[r2SCAN+U] monoclinic Bi2 Fe1 Ga1 O6 (Cm): field gradient Vzz (Bi) = -36.8 ×10²¹ V/m², field gradient's asymmetry (Bi) = 0.38, quadrupole coupling size (Bi) = 376 MHz, highest NQR line (Bi) = 61.9 MHz, field gradient Vzz (Fe) = -3.09 ×10²¹ V/m², field gradient's asymmetry (Fe) = 0.01
[DFT-HSE06] orthorhombic F2 N1 P1 (Cmc21): theoretical least direct gap = 7.66 eV, theoretical band gap with spin-orbit coupling = 7.66 eV
[DFT-r2SCAN] Hf3Ru4Ge (Pmmm): elastic constant (C44) = 138 GPa, elastic constant (C55) = 98.8 GPa, elastic constant (C66) = 96.1 GPa
[DFT-r2SCAN] monoclinic Cu2 In2 Mg1 S5 (Cm): mean Bader basin volume (Cu) = 14.4 Å³, mean Bader basin volume (Mg) = 6.3 Å³, mean Bader basin volume (In) = 18.9 Å³, mean Bader basin volume (S) = 28.5 Å³
[DFT-r2SCAN] cubic Ga2 La1 Y1 (Fm-3m): unscreened plasma energy of free electrons = 4.10 eV, lowest plasmon = 11.35 eV, interband onset = 0.36 eV, plasmonic quality −ε1/ε2 at 633 nm = 0.25, sunlight absorbed by an opaque piece = 38 %, daylight through a 10 nm film = 17 %
[DFT-r2SCAN] Y2Rh2In3 (C2/m): resistivity times mean free path along worst axis = 22.9 ×10⁻¹⁶ Ω m²
[r2SCAN+SOC] orthorhombic Cu1 Li1 S2 Se1 Zr1 (Cmcm): valence spin splitting = 0.00 meV, valence spin splitting coefficient α = 0.00 eV Å, conduction spin splitting = 0.00 meV, conduction spin splitting coefficient α = 0.00 eV Å
[DFT-r2SCAN] TaFe4In (F-43m): shear modulus = 92.5 GPa, Young's modulus = 234 GPa, Poisson ratio = 0.27, density = 10.4 g/cm³, hydrostatic bulk modulus = 168 GPa, universal anisotropy index = 0.17
[DFT-r2SCAN] orthorhombic Ga3 Rh1 Zr3 (Cmcm): plasma frequency = 3.44 eV, rms Fermi velocity = 3.23 ×10⁵ m/s, resistivity times mean free path = 15.3 ×10⁻¹⁶ Ω m², lowest plasma frequency = 2.66 eV, highest plasma frequency = 4.37 eV, resistivity times mean free path along best axis = 9.84 ×10⁻¹⁶ Ω m²
[r2SCAN+U+rVV10] monoclinic Br4 Co1 Cs1 Rb1 (P21/m): energy above hull = 0.0 meV/atom, density = 4.02 g/cm³
[DFT-r2SCAN] orthorhombic Fe1 Ni5 Pt6 (Immm): site moments (Fe) = 3.40 μB
[DFT-r2SCAN] tetragonal Ir2 Rh1 Ta1 (P4/mmm): energy of formation = -0.7 eV/atom